First-principles data

With r2SCAN, we obtain for the neutral V_{B} defect in B2 Co1 O6 Tl1 in R-3, no. 148 (30 atoms per supercell) a mean radial displacement of the defect's first coordination shell (positive outward) of 0.128 angstrom and a displacement d_max of the most displaced host atom of 0.248 angstrom.
Calculations on Te substituting for Hg in Cu2HgSiS4 in Pmn21 (1 in 4) with AM05 (remark: doubtful: it includes the strain energy of another functional's geometry) yield a substitutional energy of 2.29 eV.
Calculations on the neutral V_{Se} defect (next to 1 Al, 2 Cr and 1 Zn) in Al1 Cr3 Se8 Zn2 in R-3m, no. 166 (28 atoms per supercell) with r2SCAN yield a mean radial displacement of the defect's first coordination shell (positive outward) of 0.324 angstrom and a displacement d_max of the most displaced host atom of 0.801 angstrom.
Calculations on Hg4 S5 Zn1 in I-4m2, no. 119 with PBEsol yield a volume of 24.1 Å3/atom.
Calculations on an Ag1 F1 O1(010) slab in C2/m, no. 12 (7.2 Å slab) with HISS (remark: doubtful: the cells may be in different spin or electronic states, so their differences needn't come from the stated change) yield a calculated smallest valence-to-conduction band gap at the same k-point of 1.295 eV.
Calculations on Cr substituting for Mo in Mo3Al2C in P4132 (1 in 12) with HISS yield an electronic density of states near the Fermi level (within about 0.4 eV) of 0.356 states/eV per atom, a degree of spin polarisation around EF of 3.16 %, a total spin moment ms of the cell of 3.192 μB and a highest spin magnetic moment among all atomic sites of 2.851 μB.
Calculations on TaV2W3 in P4/mmm with PBEsol yield a formation energy per atom of -0.06 eV per atom.
Calculations on the Pb_{Cu} defect in Cu1 O1 in P42/mmc, no. 131 (5% Pb substitution) with r2SCAN yield an electronic density of states near the Fermi level (within about 0.4 eV) of 0.519 states/eV per atom.
With optB88-vdW, we obtain for the Ge_{P} defect (site 1 of 3) in Al3 Ga2 P5 in I-4m2, no. 119 (substituted fraction x = 1/25) (remark: doubtful: it includes the strain energy of another functional's geometry) a substitutional energy of 2.13 eV.
Calculations on the Fe_{Ir} defect (site 2 of 2) in Cr1 Ir6 V1 in P-6m2, no. 187 (substituted fraction x = 1/18) with PBEsol yield an electronic density of states near the Fermi level (within about 0.4 eV) of 0.642 states/eV per atom.
Calculations on the neutral Zn_{Ag} defect in Ag1 Y5 Zn2 in Fmmm, no. 69 (32-site supercell, all Δμ = 0 relative to the elemental phases) with BEEF-vdW (remark: doubtful: it includes the strain energy of another functional's geometry) yield a defect formation enthalpy ΔHf of -0.14 eV.
With PBEsol, we obtain for the Cl_{Te} defect in As1 Sc2 Te1 in R-3m, no. 166 (substituted fraction x = 1/7) a substitutional energy of -0.19 eV.
With r2SCAN, we obtain for the Ag_{Hg} defect (site 2 of 2) in Hg3 Te5 Zn2 in C2, no. 5 (substituted fraction x = 1/9) a calculated width of the largest electronic gap close to EF of 0.412 eV and a calculated electronic gap between occupied and empty levels of 0.000 eV.
Calculations on the Sn_{In} defect in In3 Pd4 in R-3, no. 148 (substituted fraction x = 1/12) with BEEF-vdW (remark: doubtful: it includes the strain energy of another functional's geometry) yield a substitutional energy of 0.00 eV.
With vdW-DF-cx, we obtain for a Fe1 Ru1 Sc1 Zr1(110) slab in F-43m, no. 216 (11.1 Å slab) (remark: doubtful: it includes the strain energy of another functional's geometry) an E_surf of 2.42 J/m2.
With MS-PBEl, we obtain for Al1 Ga2 Pt2 in P-3m1, no. 164 an electronic density of states near the Fermi level (within about 0.2 eV) of 0.191 states/eV per atom.
With HSE12, we obtain for a (110) film of As2 Cs2 In2 S1 (ca. 12 Å thick, in the ordered crystal's own setting) a calculated energy gap of 1.96 eV.
Calculations on the Pb_{In} defect (site 2 of 4) in Au1 In1 Sn1 in Cm, no. 8 (substituted fraction x = 1/12) with LDA (remark: doubtful: it includes the strain energy of another functional's geometry) yield a substitutional energy of 0.47 eV.
Calculations on a Ba1 F6 Os1(11-20) slab in R-3, no. 148 (3.7 Å slab) with HSE06 yield a calculated energy gap of 2.37 eV.
With HSE06, we obtain for vanadium replacing aluminum in Al1 N1 (substituted fraction x = 1/36) a calculated electronic gap between occupied and empty levels of 3.504 eV, a total spin moment ms of the cell of 2 μB and a highest spin magnetic moment among all atomic sites of 1.604 μB.
Calculations on a Cd1 Li2 Sb1(110) slab in Fm-3m, no. 225 (9.5 Å slab) with MS-PBEl (remark: doubtful: it includes the strain energy of another functional's geometry) yield an E_surf of 0.45 J/m2.
With rev-vdW-DF2, we obtain for a Sb6 Y5 Zr1(010) slab in C2/m, no. 12 (6.4 Å slab) an electronic density of states near the Fermi level (within about 0.2 eV) of 0.657 states/eV per atom.
Calculations on the neutral Ir_{La} defect in Al6 Ir1 La1 in P4/mmm, no. 123 (32-site supercell, all Δμ = 0 relative to the elemental phases) with PBEsol yield a defect formation enthalpy ΔHf of 4.30 eV.
Calculations on Ca1 La1 Pt4 Sn2 in P-6m2, no. 187 with optB88-vdW yield an electronic density of states near the Fermi level (within about 0.4 eV) of 0.499 states/eV per atom.